Calculated properties

Formula & Space group & System & Method & Remark & Result \\
\hline
β-iron disilicide & - & Cu$_{Fe}$ center (site 2 of 2), 1 in 8 & DFT-HSE06 & - & calculated electronic gap between occupied and empty levels 0.000 eV \\
magnesium orthovanadate (Mg$_3$V$_2$O$_8$) & Cmce, #64 & P$_{O}$ center (site 1 of 3), 1 in 16 & HSE12 & doubtful: the step to a band edge, which was taken from another method's bands, may not hold here & calculated electronic gap between occupied and empty levels 0.087 eV \\
orthorhombic gadolinium aluminate & - & Dy$_{Gd}$ center, 25% Dy & DFT-HSE06 & - & calculated electronic gap between occupied and empty levels 6.120 eV; total magnetic moment per cell 26 μB; maximum local spin moment 6.847 μB \\
cubic NiGdSb & - & - & N12 & - & calculated electronic gap between occupied and empty levels 0.102 eV \\
InAl4AsSb4 & R3m & Mg substituting for In, 1 in 4 & DFT-HSE06 & - & calculated electronic gap between occupied and empty levels 0.000 eV \\
CoPtF6 & P-31c & neutral Co interstitial, 48-atom cell & DFT-PBEsol & - & calculated electronic gap between occupied and empty levels 0.000 eV \\
tellurium trioxide (TeO$_3$) & R-3c, #167 & Li$_{Te}$ center, 1 in 8 & DFT-HSE06 & - & calculated electronic gap between occupied and empty levels 0.000 eV; total magnetic moment per cell 5 μB; maximum local spin moment 0.649 μB \\
Al$_4$SrBaO$_8$ & P-31m, #162 & Al$_{i}^{×}$ center, 42-atom cell & DD-r²SCANH & - & calculated electronic gap between occupied and empty levels 3.072 eV; total magnetic moment per cell 1 μB; maximum local spin moment 0.100 μB \\
NaGaAs & C2/m & neutral Ga-on-As antisite, 36-atom cell & DFT-HSE06 & - & calculated electronic gap between occupied and empty levels 0.000 eV \\
TiInTl$_2$Cl$_6$ & R-3, #148 & S$_{Cl}$ center, 1 in 18 & DFT-HSE06 & - & calculated electronic gap between occupied and empty levels 2.218 eV; total magnetic moment per cell 2 μB; maximum local spin moment 0.872 μB \\
MoVTe4 & P-3m1 & - & DFT (LDA) & doubtful: the moment doesn't fit the electron count, so bands are partly filled on this k-mesh & calculated electronic gap between occupied and empty levels 0.000 eV \\
In$_4$PAsSb$_2$ & P-4m2, #115 & - & PBEsol+D3(BJ) & - & calculated electronic gap between occupied and empty levels 0.000 eV \\
Al$_3$InP$_3$As & Pmm2, #25 & P$_{In}^{×}$ center, 32-atom cell & evGW@r²SCAN & doubtful: the k-points may have missed a band edge, or a crossing of bands & calculated electronic gap between occupied and empty levels 0.544 eV \\
Na2CoF2Cl2 & C2/m & - & sX-LDA & - & calculated electronic gap between occupied and empty levels 5.717 eV; maximum local spin moment 2.816 μB \\
In3Ga4AsSb6 & Cm & neutral In-on-Sb antisite (site 1 of 6), 42-atom cell & HISS & doubtful: the moment doesn't fit the electron count, so bands are partly filled on this k-mesh & calculated electronic gap between occupied and empty levels 0.000 eV; total magnetic moment per cell 1 μB; maximum local spin moment 0.090 μB \\
Sc2CrSbO8 & Cmmm & Ca substituting for Sc, 1 in 8 & DD-RSH-CAM & - & calculated electronic gap between occupied and empty levels 0.225 eV; maximum local spin moment 1.777 μB \\
pyrite-type palladium pernitride & - & As$_{Pd}$ center, 6.25% As & optPBE-vdW & doubtful: a missing or small moment may come from starting with too little spin, or none & calculated electronic gap between occupied and empty levels 0.000 eV \\
InSc$_5$Y$_2$N$_8$ & R3m, #160 & C$_{N}$ center (site 3 of 8), 1 in 24 & r²SCAN+D3(BJ) & - & calculated electronic gap between occupied and empty levels 0.000 eV \\
CoCu$_2$SiO$_5$ & C2/m, #12 & Si$_{Co}^{×}$ center, 36-atom cell & vdW-DF2 & doubtful: the moment doesn't fit the electron count, so bands are partly filled on this k-mesh & calculated electronic gap between occupied and empty levels 0.000 eV \\
Zn$_2$Au$_2$Ba$_3$As$_4$ & P-3m1, #164 & - & AM05 & - & calculated electronic gap between occupied and empty levels 0.000 eV \\
filled β-Mn-type Pt$_2$Mo$_3$N & - & - & DFT-PBEsol & - & calculated electronic gap between occupied and empty levels 0.000 eV \\
Ge$_2$STe & Cc, #9 & Te$_{i}^{×}$ center, 32-atom cell & DFT-PBEsol & - & calculated electronic gap between occupied and empty levels 0.050 eV \\
double perovskite strontium aluminum tantalate & - & substitutional vanadium on the tantalum site, 1 in 4 & DFT-HSE06 & - & calculated electronic gap between occupied and empty levels 3.108 eV \\
AlGaO$_2$ & R-3m, #166 & Pb$_{Al}$ center, 25% Pb & DFT (LDA) & - & calculated electronic gap between occupied and empty levels 0.000 eV \\